{"compound": "hafnium zirconium oxide HfZrO4", "space_group": "No. 7", "system": "pair made of an O vacancy defect and a W-on-Hf substitution, polar orthorhombic phase, Hf and Zr in alternate (001) planes, charge 0, spin 1, on the O site with 2 Hf and 2 Zr at a mean 2.19 Å, about C1 symmetry, nucleus: Zr with 7 O at 2.04 to 2.29 Å, 3.46 Å from the atom with the most spin", "method": "r2SCAN on HSE06 geometries", "remark": "not checked against measurements", "⁹¹Zr quadrupole coupling constant CQ [MHz]": -20.4}
{"compound": "beta-Ga2O3", "space_group": "No. 12", "system": "vanadium-on-Ga substitution, on the Ga site with 6 O neighbours at a mean 2.00 Å, net spin 0 μB at charge +2 and 1 μB at charge +1, in a metastable form at charge +2", "method": "DD-r2SCAN", "remark": "such values missed their lab check", "relaxation energy in charge state +2, from the equilibrium geometry of charge state +1 [eV]": 1.17, "Huang–Rhys factor in charge state +2, starting from the geometry of charge state +1": 31, "effective phonon frequency ħΩ for charge state +2 in the +2/+1 configuration coordinate diagram [meV]": 32, "relaxation energy in charge state +1, from the equilibrium geometry of charge state +2 [eV]": 1.36, "Huang–Rhys factor in charge state +1, starting from the geometry of charge state +2": 37, "effective phonon frequency ħΩ for charge state +1 in the +2/+1 configuration coordinate diagram [meV]": 31}
{"compound": "polar orthorhombic (Pca21) ZrO2 with Nd on 6.25% of the cation sites and compensating vacancies on 1.56% of the O sites", "system": "(001) film at +2% biaxial strain, one quasi-random Zr30Nd2O63 cell, uniform polarization reversal with oxygen crossing the cation planes, through Pbcm", "method": "DFT (LDA)", "remark": "the same calculation in r2SCAN+rVV10 missed its lab check; real films switch at far lower fields", "ideal coercive field from the steepest point of the switching energy profile, forward [MV/cm]": 14.1, "intrinsic Ec from the steepest slope of the path (backward) [MV/cm]": 13.6}
{"compound": "fluorinated rutile TiO2(110) in a reconstructed form, with terminal F and bridging F, after 2.6 O nm⁻² were each exchanged for 2 F", "system": "1.15 nm² cell", "method": "HSE06//r2SCAN+rVV10", "remark": "a rebuilt layer, which a real surface needn't reach; sensitive to the slab's thickness", "shift of the vacuum level from the unmodified surface, relative to the potential deep in the slab [eV]": 0.12}
{"compound": "the aqueous cleavage of the Si-H bond of SiH(CH3)2-H (a cluster model of hydrogen-rich SiC or SiCO) by F⁻", "system": "3 further explicit waters, etchant at 1 mol/L, associative path", "method": "DLPNO-CCSD(T)/CBS//B3LYP-D4 plus ωB97M-V/SMD solvation", "remark": "this method missed its lab check; a structure keeps a stray imaginary mode", "Gibbs free energy at 25 °C of adduct intermediate Int1 referenced to the infinitely separated reactants [kJ mol⁻¹]": 89.7}
{"compound": "theta-Al2O3", "space_group": "No. 12", "system": "O vacancy defect, on the O site with 3 Al neighbours at a mean 1.79 Å, net spin 0 μB at charge 0 and 1 μB at charge -1", "method": "DFT-HSE06", "remark": "such energies were too low in their lab check", "vertical photoionization energy for electron emission from charge state -1 [eV]": 1.31, "vertical emission energy for radiative hole capture at charge state -1 [eV]": 5.26}
{"compound": "bare (111)-oriented iridium surface", "system": "ordered monolayer of the alcohol C4H10O (R-OH → RO* + ½ H2, R = butyl), 5.24 molecules per nm², 1 per cell", "method": "r2SCAN+rVV10 on rev-vdW-DF2 geometries", "remark": "not checked against measurements", "surface work function prior to functionalisation [eV]": 5.64}
{"compound": "hexagonal GeO2", "system": "diffusion of interstitial Ga, path: the lowest for long-range travel along one line, charge +3", "method": "DFT-PBEsol", "remark": "a rival form or path lies close; not checked against measurements", "activation volume for migration (positive when the barrier increases with pressure) [Å³]": -2.0, "strain derivative of the migration barrier for biaxial strain in the (001) plane (tensile positive) [meV/%]": -3, "(∂Em/∂ε)_min over orientations, uniaxial stress along [100], tension positive [meV/%]": -12, "largest (most positive) strain coefficient of the migration energy among orientations, under uniaxial tension along [100] [meV/%]": 21}
{"compound": "4H-SiC", "system": "Au-on-Si substitution, 4H polytype, charge -1, spin 1, on the hexagonal site of Si, about Cs symmetry, nucleus: Si with 4 C at 1.83 to 1.89 Å, 3.16 Å from the atom with the most spin, mean of 2 alike", "method": "DFT-HSE06", "remark": "the ground state is unsure; the isotropic part lacks core polarization", "²⁹Si isotropic hyperfine coupling constant [MHz]": 9.10, "anisotropic ²⁹Si hyperfine constant b (A∥ = a + 2b) [MHz]": 0.20}
{"compound": "m-ZrO2", "system": "pair made of a Nb-on-Zr substitution and a Cl-on-O substitution, charge 0, spin 1, on the O site with 3 Zr at a mean 2.09 Å, about C1 symmetry, nucleus: O with 1 Nb at 2.11 Å and 3 Zr at 2.14 to 2.26 Å, 2.11 Å from the atom with the most spin", "method": "DD-PBE0 on HSE06 geometries", "isotropic ¹⁷O hyperfine constant A_iso [MHz]": -0.03, "A_dip(¹⁷O) (A∥ = A_iso + 2A_dip) [MHz]": -2.80, "nuclear quadrupole coupling constant of ¹⁷O [MHz]": -0.86, "∫(ρ↑ − ρ↓) dV over the atom's Voronoi cell [electrons]": 0.081}
{"compound": "aminated monoclinic HfO2(001), with 3.8 bridging NH2 and 3.8 bridging OH per nm²", "system": "band of the bend of OH bonded to two Hf (mixed with the rock of CH3 bonded to Si; the lower in wavenumber of 2 such; one mode per cell) at the reacting site after the step N-H* + SiMe3(NMe2) → N-SiMe3* + HNMe2, 1.1 nm² cell", "method": "rev-vdW-DF2", "remark": "not checked against measurements; the product may have lower forms", "IR intensity per cell with the field normal to the surface [km/mol]": 1.0}
{"compound": "Ni", "space_group": "Fm-3m", "system": "free-standing 0.4 nm thick (111) film, 2 atomic layers, 300 K, current along [10-1]", "method": "r2SCAN on rescaled PBEsol geometries", "remark": "not checked against measurements", "width-normalized ballistic conductance [G₀/nm]": 8.26, "Sharvin conductance per unit cross section GSh/A [×10¹⁵ S/m²]": 1.59, "per-area ballistic conductance ratio (G/A)/(G/A)_bulk": 0.939, "conductivity relative to bulk at the same constant relaxation time": 1.04, "ratio of majority-spin to total ballistic conductance [%]": 38}
{"compound": "Si-Si bond oxidation of SiH(OSiH3)(SiH3)-SiH3 (cluster model of silicon's native oxide) by H2O2 with NH3 in aqueous solution", "system": "3 further explicit waters, etchant at 1 mol/L, its parts already together, multistep oxidation", "method": "ωB97M-V/SMD//B3LYP-D4", "remark": "this method missed its lab check; in ωB97M-V/SMD it lies below a neighboring minimum, so is no barrier from that side", "ΔG‡(TS1) vs. separated reactants (Si–O formation + H transfer, 25 °C) [kJ mol⁻¹]": 31.5}
{"compound": "TS geometry for migration of atomic nitrogen into Ru(10-10)", "system": "the most weakly bound atom of an adsorbed layer of 10.1 N atoms/nm² (7 per cell), with the others left on the surface, between its most stable site up to 2.15 Å deep and that 2.15 to 4.3 Å deep", "method": "rev-vdW-DF2", "remark": "the saddle leads to a state with another adatom moved", "N z-coordinate relative to the top atoms of the clean slab (positive towards vacuum) [angstrom]": -2.27, "closest nitrogen–ruthenium contact distance [angstrom]": 1.83, "minimum separation between this N and the remaining N adatoms [angstrom]": 4.10, "QTAIM charge of N [e]": -0.93}
{"compound": "H-covered GaN(000-1) surface", "system": "reaction CH3(g) + H* → CH4(g) (abstraction by a radical) at a surface N atom, H on three top atoms in four, 1.05 nm² cell", "method": "RPBE//r2SCAN+rVV10", "remark": "r2SCAN+rVV10 missed its lab check on barriers", "activation energy with respect to the adsorbed reactant [eV]": 0.45, "ΔETS with reactants at infinite separation as reference [eV]": 0.45, "backward barrier from the adsorbed products [eV]": 0.48}
{"compound": "La2O3(0001) (hexagonal, hydroxylated, 10.0 OH/nm²)", "system": "surface O atom (bonded to H and 2 La; donating an H bond to O; 0.1 Å above the adsorbate-free surface's top heavy atom) beside the adsorbed product of the step O-Zr(NEtMe)3* + H2O → O-Zr(NEtMe)2(OH)* + HNEtMe (earlier: Zr(NEtMe)4 binds at O-H and loses NEtMe as HNEtMe), coverage 0.83 per nm²", "method": "HSE06 ΔSCF on r2SCAN+rVV10 geometries", "remark": "its lab check passed, but had no case like this; one of several forms of this termination; the surface is metastable, as it has a lower form; the product may have lower forms; a little less sure, as it converged slowly", "BE(O 1s) relative to E_vac of the surface prior to adsorption (single-line experimental calibration) [eV]": 533.43}